Calculated properties

Ba2YMoO6 [P21/c] by r2SCAN+U shifted to the HSE06 gap → long-wavelength limit of the optical refractive index n_∞ 2.25, optical permittivity ε_opt 5.07, n(589 nm) 1.71, long-wavelength refractive-index anisotropy 0.033, optical anisotropy Δn (589 nm) 0.502, direct absorption onset at α = 1 μm⁻¹ 1.76 eV